Calculated properties

## NaCuHfSe3 in Cmcm
r2SCAN+rVV10 results
net magnetization: 0.00 μ_B/atom

## Mn3S4 in I4_1/amd
DFT-r2SCAN results
net magnetization: 0.00 μ_B/atom